Calculated properties

Mo in place of one Si atom 3.2 Å below the Si-terminated Mo3Si(110) surface; rev-vdW-DF2 (remark: this method missed its lab check on pure metals); energy to replace one silicon atom with molybdenum using the elemental solids as reservoirs 2.09 eV
m-HfO₂, fluorine interstitial (Fᵢ), spin-polarized, total moment 2 μB at charge state +1 and 1 μB at charge state 0, not the lowest-energy structure but a metastable one at charge state +1; hybrid DFT (HSE06) (remark: the same atoms are lower as another defect; the host also self-traps holes; from an extrapolated curve; such barriers missed their lab check, and real ones can be far lower); hole capture barrier Eb (classical, CCD, initial charge state q = 0) 0.12 eV; Marcus-theory energy barrier to hole capture, initial charge 0 0.14 eV
surface reaction C₂H₆_ads → C₂H₅_ads + H_ads on single-crystal Ru(101̄1); harmonic transition-state theory on RPBE//rev-vdW-DF2; log10 kb (s⁻¹ per site, unit coverages) at 300 °C 5.6; log10 of the reactive uptake coefficient per gas-surface collision at T = 300 °C -10.0
amorphous SiCN:H with a hydrogen content of 39 at.% (simulation cell Si₃₆N₂₂C₂₈H₅₄), reaction Si-N + HCl → Si-Cl + H-N of one molecule with one Si-N bond, at one 1.77 Å bond picked as typical, with the attacked Si bonded to 3 N and 1 C, and the leaving N to 3 Si at angles of 118° and 122° to the bond, in the product; r²SCAN+rVV10 (remark: the glass is a bond-switching model); net atomic charge on the attacked Si (Bader) 2.98 e; q_Bader(leaving N) -2.03 e; atoms-in-molecules (AIM) net charge of the molecule's chlorine -0.79 e; partial charge (Bader) on the transferred H 0.48 e
amorphous Al₂O₃ with 7.2 F atoms/nm², C atom (bonded to 3 H and O) of intact adsorbed MeOH, surface concentration Γ = 0.90 nm⁻²; HSE06 ΔSCF on r²SCAN+rVV10 geometries (remark: its lab check passed, but had no case like this; one small patch, and a learned potential made the glass; the surface is metastable, as it has a lower form); BE(C 1s) relative to E_vac of the surface prior to adsorption (single-line experimental calibration) 293.73 eV
amorphous indium gallium zinc oxide with an atomic ratio of In:Ga:Zn = 2:1:2, O atom (bonded to 2 In and 2 Zn at 1.91 to 2.26 Å), non-defective cell, melt-quench realization 3; LAK on r²SCAN geometries (remark: such values missed their lab check; a learned potential made the glass); C_Q(¹⁷O) 2.27 MHz
fully passivated Si(100)-2×1 with one NH₂ on each dimer atom along one side of the row and one H on each along the other, band of the Si-N stretch of NH bonded to Hf and Si (one mode per cell) at the reacting site after the step N-H* + HfCl4 → N-HfCl3* + HCl, in-plane cell area of 1.2 nm²; rev-vdW-DF2 (remark: not checked against measurements; the product may have lower forms); surface-normal component of the infrared intensity per cell 57 km/mol
pair of neutral F and Cs atoms in vacuum, collision: head-on, energy: CM frame, electronic state: lowest found; scalar-relativistic ωB97M-V (remark: not checked against measurements); internuclear separation at closest approach for E = 1 eV 1.587 Å; internuclear separation at closest approach for E = 3 eV 1.522 Å; internuclear separation at closest approach for E = 10 eV 1.374 Å; internuclear separation at closest approach for E = 30 eV 1.181 Å; internuclear separation at closest approach for E = 100 eV 0.950 Å; internuclear separation at closest approach for E = 300 eV 0.727 Å